First-principles data

Ti2Ni2PdPtAl2 (P-4m2) was studied in DFT-r2SCAN, where its minimum nickel–aluminum bond distance d_min equals 2.61 Å, its minimum palladium–aluminum bond distance d_min equals 2.61 Å, its minimum titanium–nickel bond distance d_min equals 2.62 Å and its minimum titanium–platinum bond distance d_min equals 2.62 Å.
Within r2SCAN+rVV10, Rb2NaNbSe4 (Fddd) is found to have an energy offset between the first and second valence bands of 0.00 eV.